DFT results

formula & space group & method & remark & calculated E$_{gap}$ with SO coupling [eV] \\
\hline
PdNi$_3$TiHf$_2$As$_4$ & No. 6 & HSE06 hybrid DFT & - & 0.00 \\
Al$_2$Au$_5$Y & No. 71 & r2SCAN meta-GGA & - & 0.00 \\
Co$_2$AsTe$_2$ & No. 194 & HSE06 hybrid DFT & - & 0.00 \\
Y2PdPt9 & P4/mmm & r2SCAN meta-GGA & - & 0.00 \\
La$_6$P$_2$TeS$_3$ & No. 12 & r2SCAN+rVV10 & - & 0.00 \\
WRuRhIr & Pmmm & r2SCAN meta-GGA & - & 0.00 \\
GaAu$_3$Mg & No. 59 & r2SCAN meta-GGA & - & 0.00 \\
Hf$_6$Si$_2$B & No. 189 & r2SCAN meta-GGA & - & 0.00 \\
IrRuGdGe$_2$ & No. 119 & r2SCAN meta-GGA & - & 0.00 \\
CoHf$_3$C & No. 63 & r2SCAN meta-GGA & - & 0.00 \\
Pd21Sn2P6 & Fm-3m & r2SCAN meta-GGA & - & 0.00 \\
Sn$_3$Sc$_9$C$_2$ & No. 164 & r2SCAN meta-GGA & - & 0.00 \\
Y3Pt4Ga7 & C2/m & r2SCAN meta-GGA & - & 0.00 \\
SnHf$_2$B & No. 166 & r2SCAN meta-GGA & - & 0.00 \\
Ga$_2$Pt$_2$YBa & No. 164 & r2SCAN meta-GGA & - & 0.00 \\
Sr2InSn2 & C2/m & HSE06 hybrid DFT & - & 0.00 \\
W$_3$La$_4$N$_{10}$ & No. 139 & HSE06 hybrid DFT & - & 0.00 \\
Au2SnBi & Pm & r2SCAN meta-GGA & - & 0.00 \\
GaAuZr$_6$ & No. 200 & r2SCAN meta-GGA & - & 0.00 \\
Hf2IrGe & P21/m & r2SCAN meta-GGA & - & 0.00 \\
Er$_3$PrLi$_4$Te$_8$ & No. 166 & HSE06 hybrid DFT & 4f levels left out & 1.22 \\
AlAu$_4$Mg$_2$Y & No. 166 & r2SCAN meta-GGA & - & 0.00 \\
Ta$_2$TiS$_6$ & No. 12 & HSE06 hybrid DFT & - & 0.00 \\
Y2WIr3 & P63/mmc & r2SCAN meta-GGA & - & 0.00 \\
SnAu$_6$Mg & No. 123 & r2SCAN meta-GGA & - & 0.00 \\
LaPtAl5 & P4/mmm & r2SCAN meta-GGA & - & 0.00 \\
Pb8Te & I4/mmm & r2SCAN meta-GGA & - & 0.00 \\
Cu$_3$Pt$_{12}$Pd & No. 123 & r2SCAN meta-GGA & - & 0.00 \\
Sc5RhPt2 & Pbam & r2SCAN meta-GGA & - & 0.00 \\
Bi$_8$Se$_9$ & No. 166 & HSE06 hybrid DFT & - & 0.00 \\
IrNdP & No. 109 & r2SCAN meta-GGA & 4f levels left out & 0.00 \\
CmIr2P2 & P4/nmm & r2SCAN meta-GGA & - & 0.00 \\